Simulation summary

| Crystal | Space group | Functional | Calculated E$_{gap}$ [eV] |
|---|---|---|---|
| C$_{11}$H$_9$BrO$_4$ | #4 | HSE06 | 2.93 |
| Ba$_3$Fe$_2$NpO$_9$ | #164 | r2SCAN+U | 2.39 |
| CdTaO$_3$F | #11 | HSE06 | 5.47 |
| NiNF | #164 | HSE06 | 1.22 |
| Hf$_2$ZrNi$_4$As$_4$ | #6 | r2SCAN | 0.00 |
| BaAg$_2$F$_6$ | #162 | HSE06 | 1.25 |
| C$_6$H$_6$N$_4$S$_4$ | #15 | HSE06 | 4.39 |
| CsAlW$_2$O$_8$ | #164 | HSE06 | 6.30 |
| Ca$_3$Fe$_2$Sn$_7$ | #65 | r2SCAN | 0.00 |
| Cs3LaY2Se6 | C2/m | HSE06 | 2.73 |
| Na$_3$LaSc$_2$Se$_6$ | #12 | HSE06 | 2.45 |
| CsWF$_7$ | #205 | HSE06 | 6.46 |